DFT results

- indium zinc oxide (amorphous, 5 In per 1 Zn), O atom (bonded to 3 In and 1 Zn; 3.18 Å from the defect) at an O vacancy (charge 0; the missing O was bonded to 4 In; nearest metals In at 1.8 Å, In at 2.0 Å, In at 2.8 Å, In at 2.8 Å and In at 3.7 Å): HSE06 on r2SCAN geometries (remark: such values missed their lab check; a learned potential made the glass; the structure isn't a minimum in HSE06; it may ionize in a larger cell; includes a lasting rearrangement of the glass) ¹⁷O quadrupolar coupling constant C_Q -2.97 MHz
- gas-phase electron-impact dissociative ionization e + ZnClI → ZnCl⁺ + I + 2e: ωB97M-V//ωB97X-D3(BJ) (remark: not checked against measurements) minimum energy thermochemically required for the reaction at 0 K 12.07 eV
- MoO2Cl adsorbed on Mo/N-terminated β-Mo2N(001): rev-vdW-DF2 (remark: this method missed its lab check) E_ads (negative if bound) -5.43 eV, ΔE_form (ref. Mo(s), HCl(g), H2O(g), H2(g)) -3.65 eV
- gas-phase dissociative electron attachment e⁻ + TiCl3(OSiMe3) → TiCl3⁻ + OSiMe3: ωB97M-V//ωB97X-D3(BJ) (remark: not checked against measurements) minimum energy thermochemically required for the reaction at 0 K 2.44 eV
- isolated neutral K–La diatomic system, spin-polarized (unrestricted), lowest state found: scalar-relativistic r2SCAN (remark: spin-contaminated, so the true ground state's may differ) Nα − Nβ at R = 0.35 Å 2, Nα − Nβ at R = 0.4 Å 0.00, Nα − Nβ at R = 1.5 Å 0.00, Nα − Nβ at R = 1.6 Å 2, Nα − Nβ at R = 2.8 Å 2, Nα − Nβ at R = 3 Å 2
- Cu (space group Fm-3m), step along [001] on the (110) surface, unreconstructed, one layer high, from the vicinal (320) surface with terraces 6.3 Å wide: PBEsol (remark: rough, as it depends on the slab's thickness; such dipoles came out smaller than the few measured ones) step dipole moment per repeat unit (positive when it reduces the work function) 0.033 D
- a-HfO2 slab with 6.7 surface OH per nm², bis(ethylcyclopentadienyl)ruthenium adsorbed on a full inhibitor layer of acetylacetone (enol) (bound by Hacac + OH* → C5H7O2* + H2O; 3.3 per nm²), lateral cell area: 1.19 nm²: transition-state theory on rev-vdW-DF2//r2SCAN+rVV10 (remark: not checked against measurements; crowded by its periodic images; one patch of a glass that a learned potential made; with estimated vibrations) Arrhenius E_des for intact molecular desorption at 250 °C 0.62 eV, base-10 logarithm of the rate constant for desorption of the intact molecule in s⁻¹ at 150 °C 10.8, base-10 logarithm of the rate constant for desorption of the intact molecule in s⁻¹ at 250 °C 12.3
- a-In–Ga–Zn–O with cation ratio In:Ga:Zn = 5:1:3, O atom (bonded to 3 In and 1 Zn; 2.96 Å from the defect) at interstitial H (charge -1; as H on metal; nearest metals Zn at 1.7 Å, In at 1.9 Å, In at 2.9 Å, Zn at 3.1 Å and In at 3.5 Å): HSE06 on r2SCAN geometries (remark: such values missed their lab check; a learned potential made the glass; usually not the lowest form at this charge; includes a lasting rearrangement of the glass) ¹⁷O quadrupolar coupling constant C_Q 1.74 MHz
- amorphous In-Ga-Zn oxide (In:Ga:Zn = 1:3:2), O atom (bonded to 1 Ga and 3 Zn; 3.47 Å from the defect) at interstitial H (charge +1; as a hydroxyl; nearest metals Ga at 2.4 Å, Zn at 2.5 Å, Zn at 2.8 Å, Zn at 2.9 Å and Zn at 2.9 Å): LAK on r2SCAN geometries (remark: such values missed their lab check; a learned potential made the glass) ¹⁷O quadrupolar coupling constant C_Q -2.47 MHz
- hydroxylated α-cristobalite SiO2(101) with 4.9 single silanols per nm², reaction O-SiMe3* + SiH2Cl2 → O-SiH2Cl* + SiMe3Cl (inhibitor's displacement; following O-H* + SiMe3(NMe2) → O-SiMe3* + HNMe2; the grafted Si is bonded to one O of the surface), 1.63 nm² slab cell: ωB97M-V//r2SCAN+rVV10 with a CCSD(T) cluster correction (remark: not checked against measurements; other bonds change too) reverse barrier from the adsorbed products 2.38 eV
- pseudomorphic Fe/Pt(110), 1 ML thick: r2SCAN+rVV10 (remark: the slab's magnetism may be an artefact) work function 3.96 eV, d_min between first-ML atoms and substrate Pt 2.47 Å, QTAIM (Bader) charge per atom of the first layer 0.75 e, abs(μ_spin) per atom (Hirshfeld, top layer) 3.53 Bohr magnetons, top-layer d-band center, εd − EF -2.03 eV
- conversion of Ta(NH)F5* + H* to Ta(NH)F4* + HF* on the N termination of ε-TaN(10-11): rev-vdW-DF2 (remark: this method missed its lab check; freeing the products takes more than this barrier; the barrier may be far too high, as the path may not begin at the reactant's lowest pose; only an estimate, as no saddle converged; a reactant or product has no intact minimum) energy barrier measured from the isolated adsorbed reactants 1.35 eV
- the reaction MoOCl4* + Si* → MoOCl3* + SiCl* on Mo/Si-terminated tetragonal MoSi2(110): harmonic transition-state theory on RPBE//rev-vdW-DF2 (remark: the barrier may be too low, as DFT didn't follow the whole path) log10 of the forward rate constant in site⁻¹ s⁻¹ at 200 °C and unit coverages 1.4, log10 of the forward rate constant in site⁻¹ s⁻¹ at 300 °C and unit coverages 3.3, log10 of the forward rate constant in site⁻¹ s⁻¹ at 400 °C and unit coverages 4.6, common logarithm of the rate constant of the back reaction in s⁻¹ per site, at 300 °C and unit coverages -1.8
- fcc Cu(111) / bcc Mo(001) junction, bottom-to-top order, 9:5 surface-cell match, maximum strain 1.1%, 16° twist between close-packed rows of successive crystals: r2SCAN (remark: an idealized interface) interlayer distance between the lower Cu and the upper Mo 0.91 Å, closest Cu–Mo contact between the copper below and the molybdenum above 2.50 Å
- a-In–Ga–Zn–O with cation ratio In:Ga:Zn = 10:1:1, In atom (bonded to 6 O; 2.57 Å from the defect) at interstitial H (charge -1; as a hydroxyl; nearest metals In at 2.6 Å, Ga at 2.7 Å, In at 2.7 Å, In at 3.1 Å and Zn at 3.2 Å): HSE06 on r2SCAN geometries (remark: such values missed their lab check, which had only other elements; a learned potential made the glass; metals trap two of the electrons, and in HSE06 such forms are almost never as stable as charge +1; includes a lasting rearrangement of the glass; the sign means little, as η is near 1) ¹¹⁵In quadrupolar coupling constant C_Q 156 MHz
- gas-phase dissociative ionization e⁻ + RhCp(NH3) → RhCp⁺ + NH3 + 2 e⁻: ωB97M-V//ωB97X-D3(BJ) (remark: not checked against measurements) minimum energy thermochemically required for the reaction at 0 K 7.55 eV